DFT results

Cs2CdP2O7 (C2/c, no. 15) | r2SCAN | volume per atom: 16 Å3/atom
LiLaGeS4 (Ama2, no. 40) | r2SCAN+rVV10 | heat of formation: -1.5 eV per atom